BaGa<sub>2</sub>O<sub>4</sub> (barium gallate) in Fd-3m, no. 227 / r²SCAN+D4 / static ε<sub>r</sub>: 15
GaPO<sub>4</sub> (gallium(III) phosphate) in C222<sub>1</sub>, no. 20 / DFT (r2SCAN) / static ε<sub>r</sub>: 5 [measured: GaPO4 (P3121): static permittivity 6.6 (along c, constant stress)]
GaAl<sub>3</sub>P<sub>2</sub>Sb<sub>2</sub> in P-4m2, no. 115, uniaxial strain ε = +2% along [001] / DFT (r2SCAN) (remark: doubtful) / static ε<sub>r</sub>: 12
Zn<sub>2</sub>SSe in P-4m2, no. 115, ε<sub>biax</sub> = +2.4% in the (001) plane, all other strains zero / DFT-PBEsol / static ε<sub>r</sub>: 10
KBrCl<sub>2</sub> in P6<sub>3</sub>/mmc, no. 194, with the lattice vectors of RbBrCl<sub>2</sub> / PBEsol+D4 / static ε<sub>r</sub>: 7
SrAl<sub>2</sub>Te<sub>4</sub> in P4/nbm, no. 125, (110)-plane biaxial strain: -1% / DFT-PBEsol (remark: doubtful) / static ε<sub>r</sub>: 12
RbKMgH<sub>4</sub> in I4mm, no. 107, external pressure of 15 GPa / DFT (r2SCAN) / static ε<sub>r</sub>: 6
Li<sub>2</sub>TaBiO<sub>6</sub> in R3, no. 146, (0001)-plane biaxial strain: +0.5% / DFT-PBEsol / static ε<sub>r</sub>: 32
pyrite-type SiN<sub>2</sub> / r²SCAN+D3(BJ) / static ε<sub>r</sub>: 10
RbCdSbBr3Cl3 in P1 / DFT (r2SCAN) / static ε<sub>r</sub>: 12
LiInSSe in I2<sub>1</sub>2<sub>1</sub>2<sub>1</sub>, no. 24, under uniaxial strain of +3% in the [100] direction, other dimensions fixed / DFT (r2SCAN) / static ε<sub>r</sub>: 8
Mg<sub>2</sub>SeTe in R-3m, no. 166 / DFT-PBEsol / static ε<sub>r</sub>: 20
Rb<sub>2</sub>KTeH in P4/mmm, no. 123 / DFT-PBEsol / static ε<sub>r</sub>: 13
ZnHfF<sub>6</sub> in R-3, no. 148 / DFT-PBEsol / static ε<sub>r</sub>: 7
MgZn<sub>4</sub>SeTe<sub>4</sub> in Imm2, no. 44, under uniaxial strain of +2.4% in the [001] direction, other dimensions fixed / DFT (r2SCAN) / static ε<sub>r</sub>: 10
CdB2PbO6 in R-3, +2.4% biaxial strain in the (10-10) plane, other dimensions held / DFT (r2SCAN) / static ε<sub>r</sub>: 12